First-principles data

Crystal  System  Method  Remark  log10 k (Eyring, per bond, k in s⁻¹, 80 °C, 1 M etchant)
the aqueous cleavage of the Si-Ge bond of Si(OH)3-Ge(GeH3)3 (a cluster model of SiGe) by OH⁻  3 further explicit waters, etchant at 1 mol/L, associative path  LC-ωPBE-D3(BJ)/SMD//B3LYP-D4  this method missed its lab check; the change with temperature is unreliable; ωB97M-V's barriers for Ge and SiGe are far above those from measured etch rates  4.8
cleavage of the Si–O bond of Si(CH₃)(OH)₂–OSi(OH)₃ in water by HO₂⁻ acting without breaking its own O–O bond (cluster model of a low-k organosilicate dielectric)  1 M etchant, 3 more waters treated explicitly, associative channel  ωB97M-V/C-PCM//B3LYP-D4  this method missed its lab check; the change with temperature is unreliable  2.0